metathesis reaction TaHI4 + AlH3 → TaH2I3 + AlH2I in the gas phase; ωB97M-V//ωB97X-D3(BJ) (remark: not checked against measurements); TS enthalpy at 298 K relative to separated reactants (singlet pathway, step 2 of 2) -90.2 kJ mol⁻¹
NiCl2 + SiF2 → Ni(SiClF2)Cl (insertion, gas phase); PW6B95-D3(BJ)//ωB97X-D3(BJ) (remark: the same calculation in ωB97M-V missed its lab check on activation energies); TS enthalpy at 298 K vs. separated reactants (triplet path, step 2 of 2) -97.6 kJ mol⁻¹
gas-phase protolysis Ru(C2H5)Cp(CO)2 + HBr → RuCpBr(CO)2 + C2H6; r2SCAN-D4//ωB97X-D3(BJ) (remark: the same calculation in ωB97M-V missed its lab check on activation energies); TS enthalpy at 298 K relative to separated reactants (singlet pathway, step 2 of 2) 40.6 kJ mol⁻¹
MoO2Br2 + SiHCl → MoO2(SiHBrCl)Br (insertion, gas phase); PBE0-D3(BJ)//ωB97X-D3(BJ) (remark: the same calculation in ωB97M-V missed its lab check on activation energies); TS enthalpy at 298 K relative to separated reactants (singlet pathway, step 2 of 2) -164.3 kJ mol⁻¹